{"formula": "CdLaYAl", "sg": "F-43m", "xc": "DFT (LDA)", "volume [Å³ per atom]": 25.2}